Calculated properties

O8PbSn3 (space group P-421m) by DFT-r2SCAN -> atomic volume 12.6 Å³/atom
MnU2O6 (space group Immm) by DFT-HSE06 -> atomic volume 12.3 Å³/atom